Calculated properties

Ti$_2$CO (space group R$\bar{3}$m), (10$\bar{1}$0) facet, 5.2 Å film / PBEsol / density of states within about 0.2 eV of the Fermi energy 0.610 states/eV per atom
L12 Fe$_3$Ge, (111) facet, 6.2 Å film / PBEsol (remark: doubtful) / density of states within about 0.2 eV of the Fermi energy 0.651 states/eV per atom / spin polarization near the Fermi level -41.91 %